Simulation summary

CsN3 [R-3m] was studied in r2SCAN+rVV10, where its total magnetic moment per atom equals 0.00 Bohr magnetons per atom.